p(2×2) asymmetric-dimer phase of bare Ge(100), band of the Mo-Ge stretch of Ge bonded to three Ge and Mo (mixed with the motion of the slab's own bonds; one mode per cell) at the reacting site after the step MoO2Cl* → MoO2* + Cl* (earlier: MoO2Cl2 dissociates at its bond to Cl), 1.3 nm² surface cell | PBEsol (remark: the product may have lower forms) | mean bond distance of the stretching bonds: 2.431 Å
α-cristobalite SiO2(101) surface with 4.9 single silanol groups per nm², band of the O-H stretch of hydrogen-bonded OH bonded to Si (one mode per cell) at the reacting site before the step O-MoOCl3* + H2O → O-MoOCl2(OH)* + HCl (earlier: MoOCl4 binds at O-H and loses Cl as HCl), 1.6 nm² surface cell | r2SCAN+rVV10 | mean bond distance of the stretching bonds: 0.967 Å | interatomic force constant along the bond axis, from the Cartesian Hessian: 46.2 eV/Å² | HB length (H...Cl): 2.28 Å
Ir(111) surface with a (2×2) overlayer of O in fcc hollows at 0.25 ML coverage, band of the symmetric C-H stretch of CH2 bonded to C and Ir (one mode per cell) at the reacting site after the step Ru(EtCp)2 → C14H17Ru* + H* (Ru(EtCp)2 dissociates at a C-H bond of an ethyl's CH3), 1.0 nm² surface cell | r2SCAN+rVV10 (remark: the product may have lower forms) | mean bond distance of the stretching bonds: 1.095 Å | interatomic force constant along the bond axis, from the Cartesian Hessian: 29.4 eV/Å²
pristine Ru(0001) slab, band of the Ru-O stretch of O bonded to C and Ru (one mode per cell) at the reacting site after the step CoCp(CO)2 → Co(C5H5)(CO)* + CO*, 1.0 nm² surface cell | PBEsol (remark: the product may have lower forms) | mean bond distance of the stretching bonds: 2.160 Å
pristine W(110) slab, band of the Hf-Cl stretch of Cl bonded to Hf and W (one mode per cell) at the reacting site after the step HfCl4 → HfCl3* + Cl*, 1.1 nm² surface cell | r2SCAN+rVV10 (remark: the product may have lower forms) | mean bond distance of the stretching bonds: 2.422 Å | interatomic force constant along the bond axis, from the Cartesian Hessian: 8.8 eV/Å²
β-Si3N4(0001) with surface densities of 6.0 nm⁻² for NH2 and 6.0 nm⁻² for NH, band of the antisymmetric N-H stretch of weakly hydrogen-bonded NH2 bonded to Si (4 modes per cell) at the reacting site before the step Ru(chd)(CO)3 → Ru(chd)(CO)2* + CO (chd = 1,3-cyclohexadiene), 1.5 nm² surface cell | PBEsol | mean bond distance of the stretching bonds: 1.023 Å
Si(110) covered with hydrogen except at the reacting site, band of the Si-H stretch of SiH bonded to Ge and two Si (one mode per cell) at the reacting site after the step SiH2Cl2(g) → SiH2Cl* + Cl* (at two bonded surface atoms (bare Si and bare Ge)), 1.3 nm² surface cell | PBEsol (remark: the product may have lower forms) | mean bond distance of the stretching bonds: 1.508 Å
hydroxylated (-111) surface of monoclinic HfO2 with 2.3 terminal OH/nm² and 2.3 bridging OH/nm², band of the antisymmetric Hf-O stretch of O bonded to three Hf and W (mixed with the Hf-F stretch of F bonded to Hf and W; one mode per cell) at the reacting site after the step O-H* + WF6 → O-WF5* + HF, 1.3 nm² surface cell | PBEsol (remark: other bonds also changed, which the equation doesn't show; the product may have lower forms) | mean bond distance of the stretching bonds: 2.281 Å
pristine Mo(110) slab, band of the antisymmetric C-H stretch of CH3 bonded to three Mo (one mode per cell) at the reacting site after the step OMe* → O* + CH3* (earlier: OMe is adsorbed alone), 1.1 nm² surface cell | rev-vdW-DF2 (remark: the product may have lower forms) | mean bond distance of the stretching bonds: 1.136 Å
amorphous InGaZnO4 with 6.9 OH per nm², band of the O-H stretch of OH bonded to Ga (one mode per cell) at the reacting site before the step O-H* + AlMe3 → O-AlMe2* + CH4, 1.2 nm² cell | r2SCAN+rVV10 (remark: one small patch, and a learned potential made the glass) | mean bond distance of the stretching bonds: 0.961 Å | interatomic force constant along the bond axis, from the Cartesian Hessian: 50.2 eV/Å²
bare α-Al2O3(0001), band of the antisymmetric Al-O stretch of O bonded to three Al and Mo (mixed with the Al-F stretch of F bonded to Al and Mo; the lower in wavenumber of 2 such; one mode per cell) at the reacting site after the step MoF6 → MoF5* + F*, 1.4 nm² cell | HSE06-D3(BJ) (remark: the product may have lower forms) | mean bond distance of the stretching bonds: 1.857 Å
diamond(111), with one H on each top C atom, band of the C-H stretch of CH3 bonded to N (3 modes per cell) at the reacting site after the step C-H* + Hf(NMe2)4 → C-Hf(NMe2)3* + HNMe2, 0.9 nm² cell | PBEsol (remark: the product may have lower forms) | mean bond distance of the stretching bonds: 1.102 Å
bare GaN(10-10), band of the antisymmetric N-C stretch of CH3 bonded to N (mixed with the rock of CH3 bonded to N; the higher in wavenumber of 2 such; 2 modes per cell) at the reacting site after the step Hf(NMe2)4 → Hf(NMe2)3* + NMe2*, 1.0 nm² surface cell | rev-vdW-DF2 (remark: the product may have lower forms) | mean bond distance of the stretching bonds: 1.473 Å
bare Rh(111), band of the antisymmetric Mo-F stretch of F bonded to Mo and Rh (the higher in wavenumber of 2 such; one mode per cell) at the reacting site after the step MoF6 → MoF5* + F*, 1.0 nm² cell | rev-vdW-DF2 (remark: the product may have lower forms) | mean bond distance of the stretching bonds: 1.970 Å
(110) face of zinc-blende ZnS covered with one H2S per outermost zinc atom, with one in three molecules dissociated into SH and H, band of the Mo-O stretch of O bonded to Mo (the higher in wavenumber of 2 such; one mode per cell) at the reacting site after the step S-H* + MoO2Cl2 → S-MoO2Cl* + HCl, 1.2 nm² surface cell | rev-vdW-DF2 (remark: the product may have lower forms) | mean bond distance of the stretching bonds: 1.697 Å
AlN(10-10) passivated with one OH group on every outermost Al and one H atom on every outermost N, band of the O-H stretch of weakly hydrogen-bonded OH bonded to Al (one mode per cell) at the reacting site after the step O-H* + HfCl4 → O-HfCl3* + HCl, 0.9 nm² surface cell | r2SCAN+rVV10 (remark: the product may have lower forms) | mean bond distance of the stretching bonds: 0.961 Å | interatomic force constant along the bond axis, from the Cartesian Hessian: 50.3 eV/Å² | HB length (H...O): 2.59 Å